DFT results

Crystal  Symmetry  Theory  Remark  Result
HfZr3Si4  Pm, no. 6  PBEsol  -  atomic volume 17.1 Å³ per atom
VW2NbS8  Pmm2, no. 25  vdW-DF-C09  -  net magnetization 0.00 μ_B/atom
Zn7SeSTe5  Cm  WC  -  electron effective mass 0.10 m0
HfVN2  P4/mmm  r2SCAN  not the ground state  DOS within ~0.2 eV of E_F 0.339 states/eV per atom; mean Fermi velocity ⟨v_F⟩ 4.740 10⁵ m/s; degree of spin polarisation around E_F 44.39 %; largest on-site spin moment 1.876 Bohr magnetons